| compound | space group | functional | K$_{0}$ [GPa] |
|---|---|---|---|
| Cs6SI4 | R-3c | r2SCAN+rVV10 | 10 |